We ran DFT-PBEsol on InCdGaF₆ (indium cadmium gallium fluoride) [P312] and found that its c13 is 22.96 GPa, its c33 is 28.43 GPa, its c44 is 9.94 GPa, its Poisson's ratio from the Hill-averaged bulk and shear moduli is 0.364, its longitudinal wave speed cL in a polycrystal is 3.282 km/s and its transverse acoustic velocity vT in polycrystalline form is 1.517 km/s.
When the Y-Sc-Zn-In compound YScZnIn [F4̄3m] is calculated with DFT-PBEsol, the Debye temperature from elastic constants is 288.3 K.
We ran r2SCAN+SOC on the Pt-Au-Li compound Pt₂AuLi₃ [P4/mmm] (at 3 GPa) and found that its volume is 13 Å³/atom.
When Cu2Sb-type MnAlGe [P4/nmm] (at 20 GPa) is calculated with r2SCAN+rVV10, the total magnetic moment per atom is 0.7 μ_B/atom. Experiment gives MnAlGe (Cu2Sb type, P4/nmm) at ambient pressure a saturation moment per atom of 0.567 μB.